First-principles data

When Fr2 I6 W1 (space group Fm-3m) is calculated with r²SCAN+U+rVV10, the convex hull distance ΔE_hull is 5 meV per atom and the density ρ is 6.00 g/cc.
When Al1 In1 Mg1 Zr1 (space group Pmmm) is calculated with DFT-r2SCAN, the volume-normalised absorption cross-section of a small spherical particle in water over 400–700 nm is 13 μm²/μm³ and the volume-normalised absorption cross-section of a small spherical particle in water over 700–1350 nm is 6.0 μm²/μm³.
We ran DFT-r2SCAN on Mo2 Ta1 W1 (space group Immm) and found that its ρλ along the worst axis is 10.9 ×10⁻¹⁶ Ω m².
We ran DFT-r2SCAN on the Mössbauer hyperfine parameters of 99Ru in Ru3 Sc2 Si5 (space group Ibam) and found that its mean isomer shift δ with respect to metallic ruthenium is -0.24 mm/s.